First-principles data

With DFT (PBEsol), we obtain for a thin (010)-oriented layer of PdZn5 (approx. thickness 12 Å, Cd instead of the outermost Zn) an average nearest-neighbor distance ⟨dNN⟩ of 2.698 angstrom, a z_max − z_min of the atomic positions of 11.48 angstrom and a shortest interatomic distance between a substituted site and the remainder of the film of 2.815 angstrom.
Calculations on trigonal PtNi3Cu2Al4 (11-20) in P3m1 (film 6.0 angstroms in thickness) with r2SCAN meta-GGA yield an average nearest-neighbor distance ⟨dNN⟩ of 2.385 angstrom, a distance between the top and bottom atomic planes of the slab of 4.126 angstrom and a separation of the closest pair of atoms of 2.336 angstrom.